Calculated properties

[r2SCAN+rVV10] orthorhombic NbMo2Si6 (niobium molybdenum silicide) (C222, No. 21): E_form = -0.48 eV atom⁻¹
[r²SCAN] CuAgZnIn (F-43m): E_form = 0.06 eV atom⁻¹
[r²SCAN] rhombohedral Ti3MoCN3 (R3m, No. 160): E_form = -1.40 eV atom⁻¹
[r2SCAN+SOC] cubic Mg-Lu-Ag compound MgLu2Ag (Fm-3m, No. 225): E_form = -0.14 eV atom⁻¹
[LDA] trigonal SnPtS2Te2 (P3m1, No. 156) (remark: doubtful: it includes the strain energy of another functional's geometry): E_form = -0.37 eV atom⁻¹
[PET-OMAD-S (machine-learned potential)] cubic Ta-Pt-Ag compound Ta6PtAg (Pm-3, No. 200): E_form = -0.10 eV atom⁻¹
[PET-OMat-S (machine-learned potential)] monoclinic NaLiLaScTe4 (P2/m, No. 10): E_form = -1.28 eV atom⁻¹
[HSE] orthorhombic LaAlTa2O8 (lanthanum aluminum tantalum oxide) (Cmmm, No. 65): E_form = -3.06 eV atom⁻¹
[PBEsol+D3(BJ)] orthorhombic KH2I (Pmmn, No. 59) (remark: doubtful: it includes the strain energy of another functional's geometry): E_form = -0.86 eV atom⁻¹
[HSE] tetragonal Hf-V-Al compound HfVAl6 (P4/mmm, No. 123): E_form = -0.38 eV atom⁻¹
[LDA] tetragonal Ti-Rh-Al compound TiRhAl5 (P4/mmm, No. 123): E_form = -0.58 eV atom⁻¹
[LDA] cubic Mg-Hf-Au compound MgHfAu2 (Fm-3m, No. 225): E_form = -0.63 eV atom⁻¹